α-TiAu, Li_Ti center, sublattice concentration 1/16; r²SCAN+SOC (remark: doubtful: it includes the strain energy of another functional's geometry); substitution energy: 1.35 eV
trigonal molybdenum nitride (MoN) [No. 159], As_Mo center (site 1 of 2), sublattice concentration 1/24; MS1 (remark: doubtful: it includes the strain energy of another functional's geometry); substitution energy: 4.20 eV
monoclinic intermetallic Y3Cu8Ga [No. 8], Ag_Cu center (site 2 of 4), sublattice concentration 1/24; DFT (PBEsol); substitution energy: 0.14 eV
stannite Cu2ZnSiTe4 [I-42m], Re substituting for Cu, 1 in 10; TM (remark: doubtful: it includes the strain energy of another functional's geometry); substitution energy: 3.94 eV
Ca2GeSiN4 [I-4], Ga substituting for Si, 1 in 4; DFT (r2SCAN); substitution energy: 3.99 eV
rhombohedral SnGe3Te4 [No. 160], Al_Ge center, sublattice concentration 1/12; SevenNet-0 (machine-learned potential); substitution energy: -0.13 eV
rhombohedral In7P3As4 [No. 146], Te_As center (site 2 of 2), sublattice concentration 1/8; TM (remark: doubtful: it includes the strain energy of another functional's geometry); substitution energy: 0.33 eV
hexagonal intermetallic Zr5InPb3 [No. 193], Na_Zr center (7-fold site), sublattice concentration 1/20; SevenNet-0 (machine-learned potential); substitution energy: 0.95 eV